First-principles data

ωB97M-V/C-PCM//B3LYP-D4 predicts that the aqueous reaction Y(OH)2(H2O)-OSi(OH)3 + F⁻ (Y–O cleavage, Y silicate cluster model) (with 3 extra explicit water molecules and 1 M etchant, route where the new group first attaches to the metal) (remark: this method missed its lab check; the change with temperature is unreliable; the metal has fewer neighbors than in many solids, so may react far more easily than its film; the metal may hold too few waters; ωB97M-V's barriers on metals are below measured ones; forms with a further bridge, which can be much lower, were left out) has a log10 of the Eyring rate constant per bond (s⁻¹) at 80 °C and 1 M etchant of 7.1.
r2SCAN gives a Li–Ca defect pair (Li(Ga)–Ca(Ga)) in monoclinic Ga2O3 (global-minimum configuration found for each charge state) (remark: not checked against measurements) a (−1/0) defect level above the top of the valence band of 0.73 eV, a shift per unit pressure of the (0/-1) defect level measured from the valence band edge, E_T − E_V of -14 meV/GPa and a shift per unit pressure of the (0/-1) trap depth measured from the conduction band edge, E_C − E_T of 59 meV/GPa.
HSE06 ΔSCF on r2SCAN+rVV10 geometries gives a surface O atom (bonded to H and 2 La, and to Hf of the adsorbate; donating an H bond to O; 0.1 Å above the adsorbate-free surface's top heavy atom) beside the adsorbed product of the step O-H* + Hf(NEtMe)4 → O-Hf(NEtMe)3* + HNEtMe on hydroxyl-covered hexagonal La2O3(0001) bearing 10.0 OH groups per square nanometer (0.83 nm⁻² coverage) (remark: its lab check passed, but had no case like this; one of several forms of this termination; the surface is metastable, as it has a lower form; the product may have lower forms; a little less sure, as it converged slowly) a binding energy E_b of the oxygen 1s level with respect to the vacuum level of the surface without adsorbates (calibrated to one measured line) of 534.69 eV.
HSE06 gives Fe incorporated on the Si sublattice (Fe(Si)) in 4H-SiC (at the h site of Si, total magnetic moment 3 μ_B for q = +1 and 4 μ_B for q = 0) (remark: the spin is unsure; such values missed their lab check) an E_rel (q = +1, from the q = 0 geometry) of 0.28 eV, a Huang–Rhys S of the final charge state +1 after a vertical transition at the geometry of charge state 0 of 4.1, an effective phonon energy ħΩ in charge state +1, along the +1/0 configuration coordinate of 56 meV, an E_rel (q = 0, from the q = +1 geometry) of 0.30 eV, a Huang–Rhys S of the final charge state 0 after a vertical transition at the geometry of charge state +1 of 4.3 and an effective phonon energy ħΩ in charge state 0, along the +1/0 configuration coordinate of 61 meV.
optB86b-vdW on r2SCAN geometries predicts that vacancy-mediated Cr diffusion in hexagonal ZrB2 in P6/mmm, no. 191 (substituting for Zr, as a complex with a vacant Zr site) has a Cr magnetic moment at the saddle point of 0.9 Bohr magnetons.
r2SCAN on r2SCAN+rVV10 geometries gives 2H-MoTe2 (P63/mmc) with I on 6.25% of the Te sites (1.6×10²¹ cm⁻³) (bulk layered crystal, periodic array of neutral dopants, at the undoped r2SCAN+rVV10 lattice, site symmetry 3m, no spin-orbit coupling) (remark: not checked against measurements; another form is close in energy, and other methods may prefer it; its carriers are neither clearly free nor bound) a VBM energy of the doped crystal relative to the pristine VBM, after alignment at the host cores of -0.063 eV, a fraction of spectral weight preserved at the valence band edge of 93 % and a fraction of the valence band edge state on iodine of 0.4 %.
HSE06 predicts that near-interface W_Zn plus H in an a-HfO2/a-InGaZn4O7 stack (2.7 Å from interface 1 on the amorphous InGaZn4O7 side) (remark: one site in one model; one charge is only metastable; the glass itself may hold the carrier; includes a wider rearrangement of the stack; not checked against measurements) has a (+3/+2) charge transition level above the VBM of amorphous InGaZn4O7 of 2.54 eV.
HSE06 predicts that an interfacial N dangling bond backed by three Ga, with F added, in Al2O3/GaN(0001) (interface 2 (Al2O3 on N-polar GaN(000-1)), 1.3 Å into the GaN) (remark: one site in one model; the site was built around H, so may be tight; a lower structure may be missing; the passivant doesn't stay bonded at the defect; the defect moves or rebonds away from this site; its depth differs with its charge; not checked against measurements) has a fluorine binding energy referenced to the isolated atom in the n-type limit (Fermi energy at the CBM of GaN, positive if favorable) of 3.72 eV.
B2GP-PLYP-D3(BJ)//ωB97X-D3(BJ) gives the gas-phase dissociation AsMe2(NHtBu) → AsMe2 + NHtBu (remark: not checked against measurements) a bond cleavage energy at 0 K of 2.72 eV.
HSE06 gives an O vacancy with 2 of its neighboring O swapped for 2 N, near the a-Al2O3/a-InGa3Zn2O8 interface (0.3 Å from interface 1 on the amorphous InGa3Zn2O8 side) (remark: one site in one model; a metastable level; involves a charge at which two N have bonded as N2 or its anion; the defect moves or rebonds away from this site; includes a wider rearrangement of the stack; an unsure charge correction; this method missed its lab check) a (+6/+5) charge transition level above the VBM of amorphous InGa3Zn2O8 of 2.05 eV.
PBEsol predicts that randomly located oxygen interstitial defects (O_i) in orthorhombic Co2Si in Pnma, no. 62 (12.0 defects per 100 lattice sites, initialized ferromagnetically) has a volumetric mass density of 7.38 g/cc and a relative volume difference from the pristine crystal with the same number of sites (uncertain by 0.5 percentage points or more) of 10.7 %.
DD-r2SCAN predicts that a vacancy–Zn defect pair (V(Ga)–Zn(Ga)) in monoclinic InGaZnO4 in P2/m, no. 10 (ordered cation arrangement, net magnetization 2 μB (q = 0), 1 μB (q = -1)) (remark: one vibration describes it poorly; such values missed their lab check) has a Huang–Rhys S of the final charge state 0 after a vertical transition at the geometry of charge state -1 of 77, an effective phonon energy ħΩ in charge state 0, along the 0/-1 configuration coordinate of 17 meV, a Huang–Rhys S of the final charge state -1 after a vertical transition at the geometry of charge state 0 of 53 and an effective phonon energy ħΩ in charge state -1, along the 0/-1 configuration coordinate of 32 meV.